DFT results

β-Si3N4(0001) functionalized with NH2 at 6.0/nm² and NH at 6.0/nm², band of the N-H stretch of hydrogen-bonded NH bonded to two Si (one mode per cell) at the reacting site after the step N-HfCl(NH2)2* + NH3 → N-Hf(NH2)3* + HCl (earlier: HfCl4 binds at N-H and loses Cl as HCl, then NH3 replaces the grafted group's Cl with NH2, releasing HCl (twice)), 1.5 nm² cell by PBEsol (remark: the product may have lower forms) → avg. bond length (stretching bonds) 1.049 Å
(101)-oriented alpha-cristobalite SiO2 with 4.9 Q3 Si-OH surface sites per nm², band of the symmetric C-H stretch of CH3 bonded to C (6 modes per cell) at the reacting site after the step O-H* + Hf(OiPr)4 → O-Hf(OiPr)3* + iPrOH, 1.6 nm² cell by r2SCAN+rVV10 (remark: the product may have lower forms) → avg. bond length (stretching bonds) 1.094 Å, bond-parallel Cartesian force constant k_∥ between the two bonded atoms 29.7 eV/Å²